Simulation summary

According to r2SCAN+rVV10, the polar o-phase of ZrO2 (Pca2₁) ((001) film at -3% biaxial strain, lowest unconstrained path found for polarization reversal in 32 formula units) (remark: not checked against measurements; the path passes a structure below both polar states) has a ferroelectric switching energy barrier of 26.8 meV per formula unit.
At the HSE06 on r2SCAN+rVV10 geometries level, wurtzite GaN with Y on 33.3% of the cation sites ((0001) film at -1% biaxial strain, one quasi-random Ga32Y16N48 cell, uniform polarization reversal through the layered hexagonal structure) (remark: not checked against measurements) shows a ferroelectric switching energy barrier of 362.9 meV per formula unit.
According to HSE06 on r2SCAN+rVV10 geometries, polar orthorhombic HfO2 with Ti substituting for 25% of the cations (stress-free, one quasi-random Hf24Ti8O64 cell, uniform polarization reversal with oxygen crossing the cation planes, through Pbcm) (remark: not checked against measurements) has a ferroelectric switching energy barrier of 143.0 meV per formula unit.
According to r2SCAN+rVV10, polar orthorhombic (Pca21) Hf0.5Zr0.5O2 with Ca on 3.12% of the cation sites and compensating vacancies on 1.56% of the O sites ((111) film at -2% biaxial strain, one quasi-random Zr16Hf15CaO63 cell, lowest unconstrained path found for polarization reversal in 32 formula units) (remark: not checked against measurements) has a ferroelectric switching energy barrier of 29.9 meV per formula unit.
At the r2SCAN+rVV10 level, polar orthorhombic (Pca21) HfO2 with 50% Zr on the cation sites, the dopants filling adjacent cation planes in turn, normal to the b axis (stress-free, Hf16Zr16O64 cell, uniform polarization reversal through the tetragonal structure) (remark: not checked against measurements) shows a ferroelectric switching energy barrier of 62.7 meV per formula unit, a reaction energy of polarization switching, E_final − E_initial, without dopant rearrangement of 0.0 meV per formula unit and a switched charge density along c divided by two (Ps) of 53.6 μC cm⁻².
At the r2SCAN+rVV10 level, polar orthorhombic (Pca21) HfO2 with Sr on 3.12% of the cation sites and compensating vacancies on 1.56% of the O sites ((111) film at -3% biaxial strain, one quasi-random Hf31SrO63 cell, lowest unconstrained path found for polarization reversal in 32 formula units) (remark: not checked against measurements; the path passes a structure below both polar states) shows a ferroelectric switching energy barrier of 22.3 meV per formula unit.
At the HSE06 on r2SCAN+rVV10 geometries level, B-doped wurtzite AlN with B on 25% of cation sites (stress-free, one quasi-random Al36B12N48 cell, uniform polarization reversal through the layered hexagonal structure) (remark: not checked against measurements) shows a ferroelectric switching energy barrier of 303.4 meV per formula unit.
At the PBEsol level, polar orthorhombic (Pca21) ZrO2 with Ca on 3.12% of the cation sites and compensating vacancies on 1.56% of the O sites ((001) film at +1% biaxial strain, one quasi-random Zr31CaO63 cell, uniform polarization reversal with oxygen crossing the cation planes, through Pbcm) (remark: not checked against measurements) shows a ferroelectric switching energy barrier of 139.0 meV per formula unit, a reaction energy of polarization switching, E_final − E_initial, without dopant rearrangement of -0.1 meV per formula unit and a switched charge density along c divided by two (Ps) of 66.2 μC cm⁻².
At the PBEsol level, polar orthorhombic (Pca21) Hf0.5Zr0.5O2 with Er on 6.25% of the cation sites and compensating vacancies on 1.56% of the O sites (stress-free, one quasi-random Hf15Zr15Er2O63 cell, lowest unconstrained path found for polarization reversal in 32 formula units) (remark: not checked against measurements) shows a ferroelectric switching energy barrier of 38.4 meV per formula unit.
At the PBEsol level, polar orthorhombic (Pca21) HfO2 with La on 12.5% of the cation sites and F on 6.25% of the anion sites (stress-free, one quasi-random Hf28La4O60F4 cell, uniform polarization reversal with oxygen crossing the cation planes, through Pbcm) (remark: not checked against measurements) shows a ferroelectric switching energy barrier of 149.5 meV per formula unit, a reaction energy of polarization switching, E_final − E_initial, without dopant rearrangement of 19.3 meV per formula unit and a switched charge density along c divided by two (Ps) of 65.5 μC cm⁻².
According to LDA, polar orthorhombic (Pca21) HfO2 with Mg on 3.12% of the cation sites and compensating vacancies on 1.56% of the O sites ((001) film at 0% biaxial strain, one quasi-random Hf31MgO63 cell, lowest unconstrained path found for polarization reversal in 32 formula units) (remark: not checked against measurements; the path passes a structure below both polar states) has a ferroelectric switching energy barrier of 33.2 meV per formula unit.
According to r2SCAN+rVV10, orthorhombic Pca2_1 Hf0.5Zr0.5O2 with Al and Ce on 6.25% and 3.12% of the cation sites and compensating V_O on 1.56% of the O sites (stress-free, one quasi-random Zr15Hf14Al2CeO63 cell, uniform polarization reversal through the tetragonal structure) (remark: not checked against measurements; the tetragonal structure is distorted) has a ferroelectric switching energy barrier of 34.9 meV per formula unit, a reaction energy of polarization switching, E_final − E_initial, without dopant rearrangement of 18.1 meV per formula unit and a switched charge density along c divided by two (Ps) of 45.6 μC cm⁻².
At the r2SCAN+rVV10 level, polar orthorhombic (Pca21) HfO2 with Al on 6.25% of the cation sites and compensating vacancies on 1.56% of the O sites ((001) film at +2% biaxial strain, one quasi-random Hf30Al2O63 cell, lowest unconstrained path found for polarization reversal in 32 formula units) (remark: not checked against measurements; the path passes a structure below both polar states; its saddle is one of uniform reversal) shows a ferroelectric switching energy barrier of 32.9 meV per formula unit.
According to HSE06 on r2SCAN+rVV10 geometries, polar orthorhombic (Pca21) HfO2 with Ba on 3.12% of the cation sites and compensating vacancies on 1.56% of the O sites ((001) film at +2% biaxial strain, one quasi-random Hf31BaO63 cell, lowest unconstrained path found for polarization reversal in 32 formula units) (remark: not checked against measurements; the path passes a structure below both polar states; its saddle is one of uniform reversal) has a ferroelectric switching energy barrier of 17.1 meV per formula unit.
According to PBEsol, wurtzite GaN with B on 4.17% of the cation sites (stress-free, one quasi-random Ga46B2N48 cell, uniform polarization reversal through the layered hexagonal structure) (remark: not checked against measurements) has a ferroelectric switching energy barrier of 453.5 meV per formula unit and a reaction energy of polarization switching, E_final − E_initial, without dopant rearrangement of 0.0 meV per formula unit.
At the LDA level, polar orthorhombic (Pca21) ZrO2 with Y on 6.25% of the cation sites and compensating vacancies on 1.56% of the O sites ((001) film at -3% biaxial strain, one quasi-random Zr30Y2O63 cell, lowest unconstrained path found for polarization reversal in 32 formula units) (remark: not checked against measurements; the path passes a structure below both polar states) shows a ferroelectric switching energy barrier of 25.9 meV per formula unit.
At the r²SCAN level, ZnO in the wurtzite structure ((0001) film at +3% biaxial strain, uniform polarization reversal through the layered hexagonal structure) (remark: not checked against measurements) shows a ferroelectric switching energy barrier of 114.9 meV per formula unit.
At the PBEsol level, polar orthorhombic (Pca21) Hf0.5Zr0.5O2 with Sc on 6.25% of the cation sites and F on 3.12% of the anion sites (stress-free, one quasi-random Hf15Zr15Sc2O62F2 cell, uniform polarization reversal with the polar and spacer layers swapping roles) (remark: not checked against measurements; another path to the same state is lower) shows a ferroelectric switching energy barrier of 105.6 meV per formula unit.
According to r²SCAN, Sc-doped wurtzite GaN with Sc on 33.3% of cation sites ((0001) film at +3% biaxial strain, one quasi-random Ga32Sc16N48 cell, uniform polarization reversal through the layered hexagonal structure) (remark: not checked against measurements) has a ferroelectric switching energy barrier of 184.2 meV per formula unit and a reaction energy of polarization switching, E_final − E_initial, without dopant rearrangement of 0.8 meV per formula unit.
According to LDA, polar orthorhombic (Pca21) ZrO2 with Sr on 3.12% of the cation sites and compensating vacancies on 1.56% of the O sites ((111) film at -3% biaxial strain, one quasi-random Zr31SrO63 cell, uniform polarization reversal with oxygen crossing the cation planes, through Pbcm) (remark: not checked against measurements) has a ferroelectric switching energy barrier of 102.6 meV per formula unit, a reaction energy of polarization switching, E_final − E_initial, without dopant rearrangement of -2.8 meV per formula unit and a switched charge density along c divided by two (Ps) of 62.0 μC cm⁻².
At the r²SCAN level, polar orthorhombic (Pca21) ZrO2 with Gd on 6.25% of the cation sites and compensating vacancies on 1.56% of the O sites ((111) film at +1% biaxial strain, one quasi-random Zr30Gd2O63 cell, lowest unconstrained path found for polarization reversal in 32 formula units) (remark: not checked against measurements) shows a ferroelectric switching energy barrier of 11.2 meV per formula unit.
At the r²SCAN level, orthorhombic Pca2_1 Hf0.5Zr0.5O2 with Ga and Sc on 6.25% and 6.25% of the cation sites and compensating V_O on 3.12% of the O sites (stress-free, one quasi-random Hf14Zr14Ga2Sc2O62 cell, uniform polarization reversal with oxygen crossing the cation planes, through Pbcm) (remark: not checked against measurements; a more distorted form of the stress-free polar phase is lower; includes an atom's hop to another site) shows a ferroelectric switching energy barrier of 146.1 meV per formula unit, a reaction energy of polarization switching, E_final − E_initial, without dopant rearrangement of 9.5 meV per formula unit and a switched charge density along c divided by two (Ps) of 74.8 μC cm⁻².
According to PBEsol, Y-doped wurtzite AlN with Y on 4.17% of cation sites (stress-free, one quasi-random Al46Y2N48 cell, lowest unconstrained path found for polarization reversal in 48 formula units) (remark: not checked against measurements) has a ferroelectric switching energy barrier of 82.0 meV per formula unit.
At the HSE06 on r2SCAN+rVV10 geometries level, polar orthorhombic HfO2 with Si substituting for 6.25% of the cations ((001) film at -2% biaxial strain, one quasi-random Hf30Si2O64 cell, uniform polarization reversal through the tetragonal structure) (remark: not checked against measurements; the tetragonal structure is distorted) shows a ferroelectric switching energy barrier of 56.0 meV per formula unit.